Computed values

compound & system & method & remark & thermochemical threshold at 0 K [eV] \\
\hline
gas-phase dissociative electron attachment e⁻ + HNMe2 → NMe2⁻ + H & parent molecule: dimethylamine & ωB97M-V//ωB97X-D3(BJ) & not checked against measurements & 3.46 \\
gas-phase ion-pair formation e⁻ + GaEtCl2 → GaEtCl⁺ + Cl⁻ + e⁻ & - & B2GP-PLYP-D3(BJ)//ωB97X-D3(BJ) & not checked against measurements & 7.65 \\
loss of H⁻ from Ti(O)H on gas-phase electron attachment to leave neutral TiO & - & r²SCAN-D4//ωB97X-D3(BJ) & not checked against measurements & 1.70 \\
gas-phase EI fragmentation MoF$_2$Cl$_2$ + e⁻ → [MoFCl$_2$]⁺ + F + 2e⁻ & - & CCSD(T)//ωB97X-D3(BJ) & not checked against measurements & 13.65 \\
gas-phase ion-pair formation e⁻ + MnMe(CO)4 → MnMe(CO)3⁻ + CO⁺ + e⁻ & - & r²SCAN-D4//ωB97X-D3(BJ) & not checked against measurements; the double hybrid and the other functionals disagree & 13.46 \\
O atom elimination from MoOBr upon gas-phase electron capture to leave the MoBr⁻ anion & - & ωB97M-V//ωB97X-D3(BJ) & not checked against measurements & 4.75 \\
gas-phase dissociative ionization e⁻ + AlH(SMe) → AlH + SMe⁺ + 2 e⁻ & - & PBE0-D3(BJ)//ωB97X-D3(BJ) & not checked against measurements & 11.63 \\
gas-phase dissociative ionization e⁻ + SeHMe → SeMe + H⁺ + 2 e⁻ & - & r²SCAN-D4//ωB97X-D3(BJ) & not checked against measurements & 16.73 \\
loss of O⁻ from GeOCl$_2$ on gas-phase electron attachment to leave neutral GeCl$_2$ & - & B2GP-PLYP-D3(BJ)//ωB97X-D3(BJ) & not checked against measurements & 1.97 \\
gas-phase dissociative ionization e⁻ + nBuOH → nPr⁺ (rearranged) + CH2OH + 2 e⁻ & parent molecule: 1-butanol & CCSD(T)//ωB97X-D3(BJ) & - & 10.93 \\
gas-phase dissociative ionization e⁻ + BH2(SMe) → BH(SMe)⁺ + H + 2 e⁻ & - & r²SCAN-D4//ωB97X-D3(BJ) & not checked against measurements & 11.51 \\
gas-phase ion-pair formation e⁻ + BMe2(OSiH3) → BMe(OSiH3)⁺ + CH3⁻ + e⁻ & - & r²SCAN-D4//ωB97X-D3(BJ) & not checked against measurements & 9.86 \\
the gas-phase dissociative ionization e⁻ + Cu(acac)(CO) → Cu(acac)⁺ + CO + 2 e⁻ & acac: acetylacetonato & r²SCAN-D4//ωB97X-D3(BJ) & not checked against measurements; the double hybrid and the other functionals disagree & 9.33 \\
gas-phase ion-pair formation e⁻ + CuCp(CO) → Cu(CO)⁺ + Cp⁻ + e⁻ & - & r²SCAN-D4//ωB97X-D3(BJ) & not checked against measurements & 9.27 \\
the gas-phase dissociative electron attachment e⁻ + SiF2(OtBu) → SiF2 + OtBu⁻ & - & ωB97M-V//ωB97X-D3(BJ) & not checked against measurements & 0.96 \\
dissociative electron attachment to gas-phase MoCl$_5$(NCO) producing MoCl$_5$⁻ and NCO & - & PBE0-D3(BJ)//ωB97X-D3(BJ) & not checked against measurements & -2.43 \\